{"formula": "H2O adsorbed on bare ZrN(100)", "case": "coverage 0.73 per nm², intact", "xc": "RPBE", "remark": "the program warned about an electronic state", "shortest interfacial O-Zr bond, adsorbate O to substrate Zr [Å]": 2.55}
{"formula": "a-In-Zn-O (cation ratio In:Zn = 1:3)", "case": "O atom (neighbours Zn at 1.84 Å (which has 4 O), Zn at 1.84 Å (4 O), In at 2.11 Å (4 O); H at 2.26 Å; 2.26 Å from the defect) at an O vacancy holding one H (charge -1; as H on metal; the missing O was bonded to 1 In and 3 Zn; nearest metals In at 1.4 Å, Zn at 1.8 Å, Zn at 2.1 Å, Zn at 2.7 Å and Zn at 3.3 Å)", "xc": "r2SCAN", "remark": "such values missed their lab check; a learned potential made the glass; it may ionize in a larger cell; metals trap two of the electrons, and in HSE06 such forms are almost never as stable as charge +1", "C_Q(¹⁷O) [MHz]": 5.91, "asymmetry ηQ of the quadrupole coupling tensor": 0.24}
{"formula": "hexagonal La2O3", "sg": "P-3m1", "case": "Sb on La's site, in its lowest form at each charge", "xc": "r2SCAN", "remark": "not checked against measurements", "(0/2-) thermodynamic transition level above the valence band edge [eV]": 3.35, "pressure dependence of the (0/-2) level above EV, d(ET − EV)/dP [meV/GPa]": 59, "shift per unit pressure of the (0/-2) trap depth measured from the conduction band edge, EC − ET [meV/GPa]": -57}
{"formula": "gas-phase reaction Si(OMe)4 → SiH(OMe)3 + HCHO", "xc": "PBE0-D3(BJ)", "absolute wavenumber of the transition state's imaginary normal mode [cm⁻¹]": 424, "internuclear distance of the partially broken C-H bond in the activated complex [Å]": 1.445, "internuclear distance of the partially broken Si-O bond in the activated complex [Å]": 2.239, "dTS(Si-H), forming bond [Å]": 1.580}
{"formula": "loss of one Cl atom from adsorbed MoCl4 to the Mo(110) surface, leaving MoCl3* and Cl*, at a C2H5 precoverage of 3.6 per nm²", "case": "surface cell area 1.12 nm²", "xc": "harmonic transition-state theory on r²SCAN+rVV10//rev-vdW-DF2", "remark": "the same calculation in rev-vdW-DF2 missed its lab check on clean surfaces' barriers; may be too fast, as any rise to the separated fragments isn't counted; further bonds break past the saddle", "log10 of the reactive sticking coefficient at 300 °C, neglecting site blocking by the layer": 0.0}
{"formula": "underdense amorphous InGaZnO4 of density 5.24 g/cm³", "case": "O atom (bonded to 4 In; 3.98 Å from the defect) at an O vacancy holding one H (charge -1; as H on metal; the missing O was bonded to 2 In and 2 Zn; nearest metals In at 1.7 Å, Zn at 1.8 Å, In at 2.1 Å, Zn at 2.3 Å and Ga at 3.4 Å)", "xc": "LAK on r²SCAN geometries", "remark": "such values missed their lab check; a learned potential made the glass; it may ionize in a larger cell; metals trap two of the electrons, and in HSE06 such forms are almost never as stable as charge +1", "C_Q(¹⁷O) [MHz]": -2.17}
{"formula": "TDMAHf/Ni(111) adsorption system (bare surface)", "case": "non-dissociative adsorption, θ = 1.20 nm⁻²", "xc": "vdW-DF2", "remark": "the same calculation in r2SCAN+rVV10 missed its lab check", "adsorption energy (negative if bound) [eV]": -1.50}
{"formula": "amorphous SiO2 with 4.1 OH per nm²", "case": "reaction [CH3O3S]* + MoO2Cl2 → Cl* + [CH3O3S]MoO2Cl at a full inhibitor layer of methanesulfonic acid (bound by MeSO3H + OH* → CH3SO3* + H2O; 3.4 per nm²), 1.45 nm² cell", "xc": "r²SCAN+rVV10", "remark": "an unconfirmed saddle; one patch of a glass that a learned potential made; the slab has a lower form", "Mo–O distance of the forming or breaking bond in the activated complex [Å]": 2.28, "Cl–Si distance of the forming or breaking bond in the activated complex [Å]": 2.32, "Mo–Cl distance of the forming or breaking bond in the activated complex [Å]": 2.63, "O–Si distance of the forming or breaking bond in the activated complex [Å]": 2.02}
{"formula": "cubic Au3Cd", "sg": "Pm-3m", "case": "(110)-oriented single crystal, current direction [001], completely diffuse boundary scattering at the surfaces", "xc": "r²SCAN + a Boltzmann size-effect model", "remark": "not checked against measurements; its bulk resistivity comes from a calculation that missed its lab check", "ρ(295 K) of a square wire, w = h = 5 nm [micro-ohm cm]": 24.8, "ρ(295 K) of a square wire, w = h = 10 nm [micro-ohm cm]": 15.3, "ρ(295 K) of a square wire, w = h = 20 nm [micro-ohm cm]": 10.5}
{"formula": "bare Cu(111)", "case": "reaction Hf(NMe2)4 → Hf(NMe2)3* + NMe2* (Hf(NMe2)4 = tetrakis(dimethylamido)hafnium) at a full inhibitor layer of diethyl sulfide (bound by Et2S → C4H9S* + ½ H2; 2.7 per nm²), 1.48 nm² cell, gas at 10 Pa", "xc": "transition-state theory on r²SCAN+rVV10", "remark": "not checked against measurements; from a constrained structure, not a true saddle; the inhibitors move aside, over an unknown barrier; with estimated vibrations", "log10 of the attempt frequency for reaction from the adsorbed state in s⁻¹ at 250 °C": 9.9, "base-10 logarithm of the unimolecular rate constant from the adsorbed state in s⁻¹ at 250 °C": -2.0}
{"formula": "amorphous oxide with a metal composition of In:Ga:Zn = 1:3:2", "case": "O atom (bonded to 2 Ga and 1 Zn; 2.59 Å from the defect) at an O vacancy (charge +2; the missing O was bonded to 3 Ga; nearest metals Ga at 1.7 Å, Ga at 1.9 Å, Zn at 3.1 Å, Zn at 3.3 Å and Ga at 3.4 Å)", "xc": "r2SCAN", "remark": "such values missed their lab check; a learned potential made the glass; includes a lasting rearrangement of the glass", "C_Q(¹⁷O) [MHz]": 5.74, "asymmetry ηQ of the quadrupole coupling tensor": 0.49}
{"formula": "gaseous Mo(NtBu)2(NH2)2", "case": "name: diamidobis(tert-butylimido)molybdenum", "xc": "ωB97M-V//ωB97X-D3(BJ)", "Mo 4d component of the MO hosting the attached electron after geometry relaxation of the anion [%]": 66, "N 2p component of the MO hosting the attached electron after geometry relaxation of the anion [%]": 18, "H 1s component of the MO hosting the attached electron after geometry relaxation of the anion [%]": 4, "Mo 5s component of the MO hosting the attached electron after geometry relaxation of the anion [%]": 4, "root-mean-square radius of the excess electron's orbital at the optimized anion geometry [Å]": 1.6}
{"formula": "bcc tantalum", "case": "substitutional beryllium atom (BeTa)", "xc": "PBEsol", "remark": "this method missed its lab check", "change in defect formation energy at -1.5% volumetric strain under hydrostatic deformation [meV]": -129, "change in defect formation energy at +1.5% volumetric strain under hydrostatic deformation [meV]": 120, "ΔEf at -2% biaxial strain in the (110) plane [meV]": -221, "ΔEf at +2% biaxial strain in the (110) plane [meV]": 100, "formation energy change ΔE_form (uniaxial stress ∥ [100], -1% strain) [meV]": -29, "formation energy change ΔE_form (uniaxial stress ∥ [100], +1% strain) [meV]": 15}
{"formula": "hexagonal ruthenium (Ru)", "sg": "P63/mmc", "case": "exchange of a solute Ti atom with a neighboring Ru vacancy, jump vector (1, 1, 0) in fractional coordinates, jump length 2.7 Å", "xc": "RPBE", "remark": "not checked against measurements", "energy barrier Eb [eV]": 0.96}
{"formula": "OH/NH-covered β-Si3N4(0001), with 6.0 OH nm⁻² and 6.0 NH nm⁻²", "case": "reaction Ru(PhEt)(Et-chd) → Ru(PhEt)* + Et-chd (Ru(PhEt)(Et-chd) = (1-ethyl-1,4-cyclohexadiene)(ethylbenzene)ruthenium), 1.50 nm² slab cell, gas phase at 10 Pa", "xc": "transition-state theory on r²SCAN+rVV10", "remark": "this method missed its lab check on sticking probabilities; a lower path may exist; from a constrained structure, not a true saddle; the slab has a lower form; with estimated vibrations", "log10 of the attempt frequency for reaction from the adsorbed state in s⁻¹ at 250 °C": 12.1, "base-10 logarithm of the unimolecular rate constant from the adsorbed state in s⁻¹ at 250 °C": -16.0}
{"formula": "HF + Si(NH2)3(NHSiH3) reaction yielding SiH3(NH2) + SiF(NH2)3 in water", "case": "undissociated species, c = 1 mol/L, pure H2O as implicit solvent only", "xc": "ωB97M-V/SMD//B3LYP-D4", "remark": "checked against only a few measurements; the continuum hydrates HF too weakly", "reaction free energy at 25 °C [kJ mol⁻¹]": -86.1, "electronic reaction energy ΔE [kJ mol⁻¹]": -73.3}